DFT results

Formula; Space group; Case; Functional; Result
monoclinic Pt3Se5Te; No. 8; neutral Se-site vacancy (site 5 of 5), simulation box of 27 atoms; optB88-vdW; density of states within about 0.4 eV of the Fermi level 0.356 states/eV per atom
CdHgTe2; P3m1; Li substituting for Hg, 1 in 9; PBEsol+D3; theoretical gap between filled and empty levels 0.000 eV
monoclinic ordered WS1.5Se0.5; No. 11; isolated sheet, number of layers: 2; DFT-LDA; theoretical smallest direct gap 1.565 eV
YAl3O6; R3; -; HSE06@PBE; "theoretical widest gap near the Fermi level 7.116 eV; theoretical gap between filled and empty levels 7.116 eV"